Calculated properties

We ran DFT-r2SCAN on antipolar orthorhombic (Pbca) ZrO2 with S on 1.56% of the anion sites (no external stress, supercell composition Zr32O63S) (remark: not checked against measurements) and found that its relative energy (polar Pca2_1 phase = 0) is -12.5 meV per formula unit.
When the reaction SiH3CH3* → SiH2CH3* + H* on Si-terminated TaSi2(10-12) precovered with 7.9 Br per nm² (1.53 nm² cell) is calculated with harmonic transition-state theory on rev-vdW-DF2 (remark: this method missed its lab check on clean surfaces' barriers; the surface itself rearranges; the layer rearranges into a higher form than its reference, and a lower one may exist; the layer has a lower arrangement that the search missed; may include a further rebuilding of the surface; only an estimate, as no saddle converged), the base-10 logarithm of the per-site reverse rate constant in s⁻¹ at 300 °C and unit coverages is 5.7.
When one Ag atom on free-standing pristine monolayer 1H-WSe2, at 4% biaxial tension (at the transition state for passing through) is calculated with r²SCAN+rVV10, the deformation energy, E_def, of the 2D sheet is 4.30 eV.
We ran r²SCAN+rVV10//rev-vdW-DF2 on the surface step Zr(CH3O)(CH3)* → Zr(CH3)* + CH3O* on Al-terminated ZrAl3(110) with the D0₂₃ structure (remark: the same calculation in rev-vdW-DF2 missed its lab check) and found that its E_a from the adsorbed reactant is 1.24 eV.
When the etch step (*O)SiF(CH3)2 + HCl(g) → *OH + SiClF(CH3)2(g) (HCl breaking the last Si-O back bond) on SiO2(101) surface in the α-cristobalite phase with a silanol number of 4.9 OH/nm² (single silanols) (cell area 1.63 nm²) is calculated with transition-state theory on rev-vdW-DF2//r²SCAN+rVV10 (remark: r2SCAN+rVV10 missed its lab check on barriers), the log₁₀ of the barrier-crossing rate (s⁻¹ per free site) from the gas phase at 25 °C and 1 Torr is -12.3, the log₁₀ of the barrier-crossing rate (s⁻¹ per free site) from the gas phase at 250 °C and 1 Torr is -5.9, the log₁₀ of the barrier-crossing rate (s⁻¹ per free site) from the gas phase at 600 °C and 1 Torr is -2.4, the log10 of the forward rate constant (s⁻¹) at 25 °C, starting from the adsorbed reactant is -8.3, the log10 of the forward rate constant (s⁻¹) at 250 °C, starting from the adsorbed reactant is 0.4 and the log10 of the forward rate constant (s⁻¹) at 600 °C, starting from the adsorbed reactant is 5.0.
We ran DFT-r2SCAN on a Zn atom (bonded to 4 O; 2.48 Å from the defect) at interstitial H (charge +1; as a hydroxyl; nearest metals Zn at 2.5 Å, Zn at 2.5 Å, In at 2.6 Å, In at 2.7 Å and In at 2.8 Å) in amorphous indium gallium zinc oxide with an atomic ratio of In:Ga:Zn = 1:3:2 (remark: not checked against measurements; a learned potential made the glass; without the cell's charged background, about 0.2 eV higher per unit of positive charge; with the core hole its sign may differ) and found that its Zn 1s BE shift (initial state only) vs. mean Zn BE of the defect-free film is 0.11 eV and its initial-state contribution to the Zn 1s binding energy shift, referenced to the same atom with no defect present is 0.50 eV.
When an O atom (bonded to 1 In and 2 Ga at 1.82 to 2.14 Å) (the lower in coupling of 2 such) in amorphous indium-gallium oxide (1:5 In:Ga) (defect-free, melt-quenched sample 4) is calculated with DFT-r2SCAN (remark: such values missed their lab check; a learned potential made the glass), the ¹⁷O quadrupolar coupling constant C_Q is 4.45 MHz and the asymmetry parameter of the nuclear quadrupole interaction is 0.40.
We ran LAK with a full core hole on r²SCAN geometries on an O atom (of a hydroxyl; neighbours In at 2.12 Å (which has 6 O), In at 2.14 Å (6 O); H at 0.978 Å; 0.98 Å from the defect) at interstitial H (charge +1; as a hydroxyl; nearest metals Zn at 2.3 Å, In at 2.5 Å, In at 2.6 Å, In at 2.8 Å and In at 2.9 Å) in amorphous indium-zinc oxide (1:2 In:Zn) (remark: such values missed their lab check; a learned potential made the glass) and found that its O K-edge onset energy relative to that of the same atom in the defect-free cell is 2.01 eV and its O K-edge XANES centroid shift (same atom, with defect minus without) is 1.02 eV.
When H diffusing interstitially in nickel disilicide (NiSi2) (No. 225) is calculated with PBEsol on rescaled r²SCAN geometries (remark: not checked against measurements; reaching this path from the most stable site may cost more), the activation barrier for 3D migration neglecting zero-point vibrational energy is 0.37 eV and the E_m for 3D diffusion (incl. r2SCAN ZPE) is 0.37 eV.
We ran a mean-field microkinetic model on optB88-vdW//rev-vdW-DF2 (worse than guessing on published processes) on thermally activated ALD of Mo on molybdenum (321) with a MoO2(2,4-pentanedionate)2 half-cycle followed by the H2O half-cycle (doses: 10 Pa for 2 s then 100 Pa for 10 s, with 5 s purges, acac: acetylacetonate) (remark: this model missed its lab check; every site acts as a step edge in the model; the precursor already loosens a ligand as it lands; the model has no sink for the precursor's carbon, so any that stays limits growth; saturation is unsure, as dense layers rebuild the surface; no growth of Mo, with solid MoO2 favoured; that may be false, as this functional puts deposition too far uphill) and found that its net per-cycle Mo growth at 300 °C is 0.00 atoms/nm² and its net per-cycle Mo growth at 400 °C is 0.00 atoms/nm².
When the aqueous conversion of [WO(OH)3(H2O)2] and C2H5NO2 into [WO(C2H4NO2)(OH)2(H2O)] with elimination of 2 H2O (ligand, in any protonation state: glycinate) is calculated with LC-ωPBE-D3(BJ)/SMD//B3LYP-D4 with no outer waters (remark: not checked against measurements, and ωB97M-V/SMD's mean absolute error on binding constants is 9.3 log units), the log_10 K (25 °C) is 6.8.
When Li replacing Al in alpha-alumina (spin state with total moment 0 μB for defect charge 0 and 1 μB for defect charge -1) is calculated with DD-r²SCAN (remark: a lower electronic state was found; such values missed their lab check), the relaxation energy in charge state 0, from the equilibrium geometry of charge state -1 is 2.82 eV and the relaxation energy in charge state -1, from the equilibrium geometry of charge state 0 is 5.84 eV.
When Te on As's site next to interstitial H in zinc-blende GaAs (F-43m) (in its lowest form at each charge) is calculated with DFT-HSE06 (remark: the pair may not be bound), the transition level ε(0/2+) measured from the VBM is 0.34 eV, the rate of change with pressure of E_T − E_V for the (+2/0) level is -39 meV/GPa and the pressure derivative of the (+2/0) level depth below the conduction-band minimum is 157 meV/GPa.
When the ligand transfer F* + Hhfac → hfac* + HF, which hands hfac to a top Li atom (originally bonded to 5 F) on LiF(100) (1.18 nm² cell) is calculated with r²SCAN+rVV10 (remark: the product has a lower form), the O-Li distance of the newly formed bond in the product is 1.98 Å.
When an ordered monolayer of the amine C4H11N (R-NH2 → RNH2*, R = butyl) on bare CoSi2(111), ending in a Si-Co-Si trilayer (2-molecule cell, 4.1 molecules/nm²) is calculated with r²SCAN+rVV10 on rev-vdW-DF2 geometries (remark: not checked against measurements; not every molecule is bonded to the surface), the monolayer formation energy per molecule from the uncoated substrate and the vapor (negative values favorable) is -1.14 eV.
We ran DFT-HSE06 on F_i in a-Ga-Zn-O (Ga:Zn = 1:5) (remark: a learned potential made the glass; not checked against measurements; a lower hop is often missed; one hop doesn't show how mobile it is) and found that its site-to-site σ of the lowest single-hop barrier, F moving in charge state -1 is 0.30 eV.
When an O atom (neighbours Ga at 1.82 Å (which has 4 O), Zn at 2.01 Å (4 O), In at 2.28 Å (5 O), In at 2.46 Å (6 O); 3.28 Å from the defect) at an O vacancy (charge +2; the missing O was bonded to 3 In; nearest metals In at 2.3 Å, In at 2.4 Å, In at 2.5 Å, Zn at 3.2 Å and In at 3.4 Å) in amorphous indium gallium zinc oxide with an atomic ratio of In:Ga:Zn = 2:1:2 is calculated with r²SCAN ΔSCF (remark: not checked against measurements; a learned potential made the glass; includes a lasting rearrangement of the glass; without the cell's charged background, about 0.2 eV higher per unit of positive charge), the core-electron binding energy shift ΔCEBE of O 1s from the O mean in the defect-free film is 0.37 eV.
We ran DFT-r2SCAN on the complex formed by F replacing O and Ti replacing Mg in rock-salt magnesium oxide (energetically preferred configuration in each charge state) (remark: not checked against measurements) and found that its relaxation volume of the defect with charge 0 is 8.4 Å^3.
When the complex formed by S replacing O and a Cu interstitial defect in monoclinic hafnium oxide (charge +2, spin 1/2, on the O site with 3 Hf at a mean 2.08 Å, about C1 symmetry, nucleus: Hf with 7 O at 2.04 to 2.20 Å, 3.0 Å from the atom with the most spin) is calculated with DD-PBE0 on HSE06 geometries, the Voronoi spin population of the atom is -0.002 electrons.
We ran PBEsol on r²SCAN geometries on Be solute in diniobium nitride (Nb2N) (No. 162) (chemical-potential range limited by precipitation of the pure elements or by vacancies forming spontaneously, without other compounds as competing phases) (remark: the same calculation in r2SCAN missed its lab check) and found that its equilibrium activation energy Q for diffusion via Nb vacancies in the Nb-rich limit, measured from its lowest-energy site is 6.84 eV and its activation energy for Nb-vacancy-mediated diffusion at equilibrium under N-rich conditions, referenced to the most stable site is 3.90 eV.
When a Ga atom (bonded to 6 O at 1.89 to 2.24 Å) in amorphous indium gallium zinc oxide with an atomic ratio of In:Ga:Zn = 1:4:1 (defect-free, melt-quenched sample 8) is calculated with DFT-r2SCAN (remark: such values missed their lab check; a learned potential made the glass), the C_Q (e²qQ/h) of ⁷¹Ga is -19.6 MHz and the asymmetry parameter of the nuclear quadrupole interaction is 0.47.
When the gas-phase protolysis Ga(OH)2F + H2O → Ga(OH)3 + HF is calculated with ωB97X-D3(BJ), the entropy change of the reaction at 298 K and 1 bar is -12.4 J/(mol K) and the zero-point energy difference (products minus reactants) is -1.1 kJ/mol.
We ran DFT-PBEsol on polar Pca2₁ Hf0.5Zr0.5O2 containing Lu on 6.25% of cation sites together with compensating O-site vacancies on 1.56% of O sites (ε = 0% (biaxial), (111) film, Hf15Zr15Lu2O63 SQS supercell, uniform P reversal, oxygen moving across the cation planes via a Pbcm structure) (remark: not checked against measurements) and found that its transition-state energy for polarization switching, relative to the initial polar state is 154.6 meV per formula unit, its E_reversed − E_initial (dopants fixed in place) is 2.9 meV per formula unit and its P_s along c (ΔP/2) is 66.3 μC/cm².
We ran HSE06 on r²SCAN geometries on an In atom (bonded to 5 O; 2.80 Å from the defect) at an O vacancy (charge 0; the missing O was bonded to 3 In and 1 Zn; nearest metals Zn at 1.6 Å, In at 2.1 Å, In at 2.3 Å, In at 2.8 Å and In at 2.9 Å) in amorphous In-Ga-Zn oxide (In:Ga:Zn = 5:1:6) (remark: such values missed their lab check, which had only other elements; a learned potential made the glass) and found that its indium-115 quadrupolar coupling C_Q is -213 MHz.